DFT results

Formula; Space group; experimental value; Method; ΔH_f [eV per atom]
La2Hf2O5S2; I4/mmm, tetragonal; -; DFT (r2SCAN); -3.4
Na3Ca2TaO6; Fddd, orthorhombic; -; DFT (r2SCAN); -2.8
Mg6NiO8; Fm-3m, cubic; -; r²SCAN+U; -2.6
Sr2TmRuO6; P21/c; -; DFT (r2SCAN); -2.8
gadolinium fluorosulfide; P4/nmm, tetragonal; -; DFT (r2SCAN); -3.3
CdAlSbTe; R3m, rhombohedral; -; r²SCAN+rVV10; -0.4
copper diselenite; C2/c, monoclinic; -; r²SCAN+rVV10; -0.8
Cu2HgSnTeS3; Cm, monoclinic; -; DFT (r2SCAN); -0.3
Li6AsS5I; Cc, monoclinic; -; DFT (r2SCAN); -1.1
K2NiF4-type barium orthoplumbate; -; -; DFT (r2SCAN); -2.2
ZrSeS; P21/m, monoclinic; -; r²SCAN+rVV10; -1.7
DyCrTeO6; P-31c, trigonal; -; r²SCAN+U; -2.4
hexagonal elpasolite Cs2NaAlF6; -; -; DFT (r2SCAN); -3.4
KTlO; C2/m; -; DFT (r2SCAN); -1.1
CrTiSbO6; P42nm, tetragonal; -; r²SCAN+U; -2.4
BiSc2MoO8; Cmmm, orthorhombic; -; DFT (r2SCAN); -2.5
YZr5O12; P1, triclinic; -; DFT (r2SCAN); -3.6
Cu3VSe2S2; Cmm2; -; DFT (r2SCAN); -0.6
AgGaSiS4; I-4, tetragonal; -; DFT (r2SCAN); -0.7
Sr6NiRu2O12; C2/m, monoclinic; -; r²SCAN+U; -2.5
Sr2SnSe3; Immm; -; r²SCAN+rVV10; -1.7
Sr2Bi2O5; P21/m, monoclinic; -; DFT (r2SCAN); -2.1
Gd4Ru6O19; I23, cubic; -; DFT (r2SCAN); -2.0
Ba2Ag2AsP; P-6m2, hexagonal; -; r²SCAN+rVV10; -0.9
La6UO12; R-3, rhombohedral; -; DFT (r2SCAN); -3.7
cesium silver antimony chloride double perovskite; -; -; r²SCAN+rVV10; -1.6
YZn3As3; P63/mmc; -; DFT (r2SCAN); -0.7
AsS2; C2, monoclinic; -; r²SCAN+rVV10; -0.1
FeInAlF6; C2, monoclinic; -; r²SCAN+U; -2.9
Rb2CuTaSe4; Fddd, orthorhombic; -; r²SCAN+rVV10; -1.1
hauerite (MnS2); Pa-3; formation enthalpy = -223.8 kJ/mol (hauserite, 298.15 K); DFT (r2SCAN); -0.7
Sr4SbAsO; I4mm, tetragonal; -; r²SCAN+rVV10; -1.9